Calculated properties

Calculations on NbAs in I4₁md, no. 109 with DFT-r2SCAN yield a Hill shear modulus of 94.70 GPa, a Young's modulus (Voigt–Reuss–Hill average) of 240.0 GPa, an elastic constant C11 of 289.7 GPa, an elastic constant C12 of 142.9 GPa, an elastic constant C13 of 115.5 GPa and an elastic constant C33 of 235.7 GPa.
With HSE06@PBE, we obtain for K₂SnGeCl₆ in Pm, no. 6 a calculated smallest valence-to-conduction band gap at the same k-point of 3.954 eV.